Calculated properties

Crystal & System & Method & Remark & Surface excess stress parallel to the cell edge of length 5.28 Å (positive values indicate tension) [N/m] & Magnitude of the surface stress f$_{xy}$ (x along the 5.28 Å cell edge) [N/m] \\
\hline
free-standing ZrO$_2$ slab (parent phase: monoclinic P21/c, orientation: (010), cation layers: 6) & at +3% biaxial strain, bare & r2SCAN+rVV10 & not checked against measurements & 2.68 & 0.16 \\